Computed values

| formula | theory | remark | log10 k$_{fwd}$ (s⁻¹) at 200 °C | log10 k$_{fwd}$ (s⁻¹) at 300 °C | log10 k$_{fwd}$ (s⁻¹) at 400 °C | log10(k$_{rev}$/s⁻¹) at 300 °C, per site at unit coverages |
|---|---|---|---|---|---|---|
| decomposition of surface-bound CH$_3$C(O)$_2$CHC(CH)O to surface-bound CH$_3$C(O)$_2$CHC(C)O and hydrogen adatom on Ru(10$\bar{1}$1) | harmonic transition-state theory on r2SCAN+rVV10//rev-vdW-DF2 | the same calculation in rev-vdW-DF2 missed its lab check on barriers | 9.9 | 10.5 | 11.0 | 3.8 |
| elementary step CH$_3$C(CH)CH* + * → CH$_3$CCH* + CH* on Mo(321) | harmonic transition-state theory on optB88-vdW//rev-vdW-DF2 | the same calculation in rev-vdW-DF2 missed its lab check on barriers | 4.9 | 6.3 | 7.3 | 1.2 |